We ran vdW-DF2 on SiF$_{2}$ adsorbed at the bare (100) facet of TiN (molecularly adsorbed at 0.86 per nm²) and found that its shortest bond from adsorbate Si to surface N is 1.85 Å.